DFT results

Fe on In's site in bixbyite In2O3 (Ia-3) (charge +1, spin 2, on the In site with 6 O at a mean 2.19 Å, about C2 symmetry, nucleus: In with 6 O at 2.12 to 2.39 Å, 3.85 Å from the atom with the most spin, mean of 2 alike) was studied in hybrid DFT (HSE06) (remark: the isotropic part lacks core polarization), where its ¹¹⁵In HFC tensor principal value closest to zero equals 5.96 MHz, its intermediate-magnitude principal value of the ¹¹⁵In hyperfine tensor equals 6.18 MHz and its largest-magnitude principal component of the indium-115 hyperfine interaction equals 8.06 MHz.